DFT results

When the (110) surface of strontium lead sulfide Sr4PbS5 (I4/m) (slab thickness = 6.7 Å) is calculated with hybrid DFT (HSE06), the calculated band gap is 3.0 eV.
When the (001) surface of YAgS2 (P-421m) (12.2 Å film) is calculated with hybrid DFT (HSE06), the calculated band gap is 2.7 eV.
When a 2D sheet of tantalum molybdenum selenide TaMoSe4 (Pm) (1 ML) is calculated with r2SCAN+D3(BJ), the calculated band gap is 0.0 eV.
We ran BEEF-vdW on a (110) film of YScIrZn (about 10 Å thick, with Zr for the outermost Sc) and found that its calculated band gap is 0.0 eV.
When the (110) surface of Ti-Rh-Co compound Ti5RhCo4 (P4/mmm) (slab thickness = 8.3 Å) is calculated with BEEF-vdW, the calculated band gap is 0.0 eV.
We ran HSE12+SOC on the tungsten molybdenum silicide WMo2Si6 (Fmmm) and found that its calculated band gap is 0.0 eV.
When the (110) surface of Pt-Au compound Pt2Au (I4/mmm) (slab thickness = 7.9 Å) is calculated with hybrid DFT (HSE06), the calculated band gap is 0.0 eV.
When the (110) surface of Pu (plutonium) (Fddd) (slab thickness = 10.3 Å) is calculated with hybrid DFT (HSE06), the calculated band gap is 0.0 eV. Measurements on bulk Pu (γ, orthorhombic, Fddd) find a band gap of 0 eV (metallic, no gap).
We ran DFT (r2SCAN) on a film, in (010) orientation, of Cu2SiS3 (~11 Å thick, indexed on the ordered crystal's axes, outermost S replaced by Se) and found that its calculated band gap is 0.4 eV.
When Zr2C (dizirconium carbide) (R-3m) is calculated with hybrid DFT (HSE06), the calculated band gap is 0.0 eV.
We ran SG4 on the (001) surface of Nb10Mo (C2/m) (12.3 Å film) and found that its calculated band gap is 0.0 eV.
We ran r2SCAN+D4+SOC on BaPo (barium polonide) (Fm-3m) and found that its calculated band gap is 1.1 eV.
When the (101) surface of Ti2TaNi2Al5 (P4/mbm) (5.3 Å film) is calculated with hybrid DFT (HSE06), the calculated band gap is 0.0 eV.
We ran hybrid DFT (HSE06) on a film, in (010) orientation, of Hf-Co-Zn compound HfCo6Zn5 (~12 Å slab cut parallel to {110} of the cubic parent structure, with In occupying the outermost Zn sites) and found that its calculated band gap is 0.0 eV.
We ran DFT (r2SCAN) on the (11-20) surface of Sc-Au-Ag-Ga compound Sc4Au2AgGa (R-3m) (slab thickness = 7.1 Å) and found that its calculated band gap is 0.0 eV.
When the (001) surface of Hf-Fe-Ni compound Hf6Fe5Ni (Immm) (slab thickness = 6.6 Å) is calculated with HISS, the calculated band gap is 0.0 eV.
We ran hybrid DFT (HSE06) on the (100) surface of BaSr2Zn4 (Immm) (8.8 Å film) and found that its calculated band gap is 0.0 eV.
We ran HISS on the lanthanum aluminum gallium oxide La2AlGaO6 (P2_1/c) and found that its calculated band gap is 6.1 eV.
When the (010) surface of MoAs2 (molybdenum diarsenide) (C2/m) (slab thickness = 9.8 Å) is calculated with DFT (PBEsol), the calculated band gap is 0.0 eV. In the lab, bulk MoAs2 (C2/m) shows a band gap of 0 eV (a metal, no gap).
When Nb5VMo6Si4 (C2) is calculated with hybrid DFT (HSE06), the calculated band gap is 0.0 eV.
When the (100) surface of Y5SnSe4 (I4/m) (9.2 Å film) is calculated with hybrid DFT (HSE06), the calculated band gap is 0.0 eV.
When the magnesium platinum sulfide Mg2PtS4 (Imma) is calculated with MS2, the calculated band gap is 0.5 eV.
When the (010) surface of Y-Rh-Ni compound Y3RhNi (P2_1/m) (slab thickness = 5.9 Å) is calculated with HISS, the calculated band gap is 0.0 eV.
When the Ti-Ta compound Ti8Ta (I4/mmm) is calculated with vdW-DF-C09, the calculated band gap is 0.0 eV.
When the (100) surface of Ca2CdBi2 (Cmc21) (7.1 Å film) is calculated with hybrid DFT (HSE06), the calculated band gap is 0.4 eV.
When the (001) surface of Ta2WO6 (P42/mnm) (8.5 Å film) is calculated with hybrid DFT (HSE06), the calculated band gap is 0.0 eV.
When Zn3Hg2Se4Te (Cm) is calculated with WC, the calculated band gap is 0.0 eV.
We ran hybrid DFT (HSE06) on the Au-Al compound Au4Al (I4/m) and found that its calculated band gap is 0.0 eV. As measured, Au4Al (P213) has a band gap of 0 eV (a metal, no gap).
When the (10-10) surface of titanium indium nitride Ti6In2N (P-3m1) (slab thickness = 5.1 Å) is calculated with hybrid DFT (HSE06), the calculated band gap is 0.0 eV.
When the indium gallium phosphide In3Ga2P5 (I-4m2) is calculated with evGW0@r2SCAN, the calculated band gap is 1.8 eV.
When the (010) surface of Fe-Pd-Au compound Fe2Pd6Au (Fmmm) (slab thickness = 11.4 Å) is calculated with hybrid DFT (HSE06), the calculated band gap is 0.0 eV.
When ReTe2 (rhenium ditelluride) (P-1) is calculated with HSE12, the calculated band gap is 1.0 eV.